Computed values

When aqueous [Ga(C4H5NO4)(H2O)3]⁺ (octahedral, singlet, ligand bound by 1 amine N and 2 carboxyl O; ligand, in any protonation state: L-aspartate) is calculated with B3LYP-D4/C-PCM with no outer waters, the shortest Ga–O bond distance to the ligand's carboxyl O is 1.945 Å, the longest Ga–O(carboxyl) bond length is 1.969 Å, the r(Ga–N_amine) is 2.041 Å, the shortest Ga–O_w bond distance is 2.027 Å and the max. gallium–water bond length r(Ga–O_w) is 2.039 Å.